{"formula": "low-density a-InGaZnO4 model with ρ = 4.75 g·cm⁻³", "case": "O atom (bonded to 2 Ga and 1 Zn; 3.95 Å from the defect) at an O vacancy (charge 0; the missing O was bonded to 2 In and 1 Zn; nearest metals In at 2.1 Å, In at 2.2 Å, Zn at 2.5 Å, Zn at 2.8 Å and Zn at 3.6 Å)", "xc": "DFT (r2SCAN)", "remark": "such values missed their lab check; a learned potential made the glass; the sign means little, as η is near 1", "¹⁷O NMR quadrupolar coupling parameter C_Q [MHz]": -4.02, "η (EFG)": 0.98}